Simulation summary

Calculations on PbGe9 [R3m] with DFT-PBEsol yield a density of 5.826 g/cm³, a mean distance to the nearest neighbour of 2.484 Å, a lattice constant a of 4.091 Å, a lattice constant c of 50.78 Å and a mean distance from the Pb site to its 4 nearest neighbours of 2.667 Å.